At the HISS level, interstitial H near the interface of amorphous SiO2 on β-Ga2O3(-201) (5.9 Å into the amorphous SiO2 from interface 2, bonded to 1 O at charge +1, bonded to 1 Si at charge -1) (remark: one site in one model; a metastable level in HSE06; includes a wider rearrangement of the stack; not converged with the cell's size; the same calculation in HSE06 missed its lab check) shows a (0/-1) charge transition level above the VBM of β-Ga2O3 of 2.33 eV.
At the HSE06 hybrid DFT level, an O vacancy with added NH near the interface of amorphous Al2O3 on β-Ga2O3(-201) (1.1 Å into the amorphous Al2O3 from interface 1) (remark: one site in one model; a metastable level; the passivant doesn't stay bonded at the defect; includes a wider rearrangement of the stack; its depth differs with its charge; this method missed its lab check) shows a (+5/+4) charge transition level above the VBM of β-Ga2O3 of 1.02 eV and a (+3/+2) charge transition level above the VBM of β-Ga2O3 of 1.94 eV.